In₃Sn (space group Pm3̄m, #221) | HISS | computed band gap 0.00 eV; vs lab value: In3Sn (I4/mmm): band gap = 0 eV (a metal, no gap)
tetragonal potassium azide | HSEsol | computed band gap 5.51 eV
Hf₂VSe₃Te₃ (space group Cm, #8) | HSE06+D3(BJ) | computed band gap 0.00 eV
WCoNi2 (space group I4/mmm), (100) surface, 7.0 Å film | DFT-LDA | computed band gap 0.00 eV
Mg₆InGa₅ (space group C2/m, #12) | r2SCAN meta-GGA | computed band gap 0.00 eV
YMoW₃Cu₃O₁₂ (space group R3̄, #148) | HSE06 hybrid DFT (remark: doubtful) | computed band gap 1.02 eV
MnBiO₄ (space group Cmmm, #65), (010)-oriented surface, 10.1 Å film | PBEsol+DMFT | computed band gap 0.00 eV
Pu₂RuOsB₈ (space group Amm2, #38) | HSE06 hybrid DFT (remark: not the ground state) | computed band gap 0.00 eV
SrMg₂As₂ (space group P3̄m1, #164), (112̄0)-oriented surface, 13.2 Å film | vdW-DF-cx | computed band gap 1.39 eV
Li2NbF6 (space group P-31m), (10-11) surface, 12.5 Å film | r2SCAN+rVV10 | computed band gap 0.00 eV
KHCl₂ (space group C2/m, #12) | TM | computed band gap 5.38 eV
WFe5Al4 (space group P4/mmm), (110) surface, 8.1 Å film | HSE12s | computed band gap 0.00 eV